| compound | space group | case | functional | plasma frequency of the Drude term [eV] |
|---|---|---|---|---|
| Ag4BrF2 | P4/mmm, No. 123 | - | r²SCAN+rVV10, from the optical spectrum | 3.14 |
| Li5Ni3N3 | P-62m, No. 189 | wavelength: 633, thickness: 10 | PBE, from the optical spectrum | 4.87 |
| HfBr2 | P-3m1 | wavelength: 633, thickness: 10 | r²SCAN, from the optical spectrum | 3.23 |
| Ru2Al3 | I4/mmm, No. 139 | - | r²SCAN, from the optical spectrum | 4.40 |
| Zr3Cu4Si4 | Immm, No. 71 | - | r²SCAN, from the optical spectrum | 3.44 |
| SrY3Te4 | Pm-3m | - | r²SCAN, from the optical spectrum | 4.81 |
| Sc2PdPt | P4/mmm, No. 123 | - | r²SCAN, from the optical spectrum | 6.67 |
| YScCo4Si4 | P4/mmm, No. 123 | - | r²SCAN, from the optical spectrum | 3.83 |
| Lu3Ir2Ge3 | Cmcm, No. 63 | - | r²SCAN, from the optical spectrum | 3.20 |
| CaCdPb2 | P4/mmm, No. 123 | wavelength: 633, thickness: 10 | PBEsol, from the optical spectrum | 7.09 |
| YPd | Pm-3m, No. 221 | - | r²SCAN, from the optical spectrum | 6.53 |
| Zr3Bi2Sb | Cmcm | - | r²SCAN+rVV10, from the optical spectrum | 2.33 |
| Lu5Hg2N5 | I4/mmm, No. 139 | - | r²SCAN+rVV10, from the optical spectrum | 2.42 |
| SrPd2Si2 | P4/nmm, No. 129 | wavelength: 633, thickness: 10 | PBEsol, from the optical spectrum | 5.06 |
| NdYSbTe3 | Pmm2, No. 25 | wavelength: 633, thickness: 10 | r²SCAN+rVV10, from the optical spectrum | 4.81 |
| BaPt2Sb2 | C2/m, No. 12 | - | r²SCAN, from the optical spectrum | 4.08 |
| ThSi2-type BaGe2 | - | - | r²SCAN, from the optical spectrum | 2.75 |
| Li2MgPb3 | P4/mmm | - | r²SCAN, from the optical spectrum | 8.78 |
| SrCu2Ga | R-3m, No. 166 | wavelength: 633, thickness: 10 | PBEsol, from the optical spectrum | 5.83 |
| Na3Cu4S4 | P2/m, No. 10 | - | r²SCAN+rVV10, from the optical spectrum | 2.10 |
| Y2Ni2Ga7Ge | I4mm | - | r²SCAN, from the optical spectrum | 4.51 |
| BiTi2NCl2 | P2/m, No. 10 | - | r²SCAN, from the optical spectrum | 4.62 |
| PtAsS | P213, No. 198 | - | r²SCAN, from the optical spectrum | 3.15 |
| LiBaIn3 | I-4m2, No. 119 | - | r²SCAN, from the optical spectrum | 4.11 |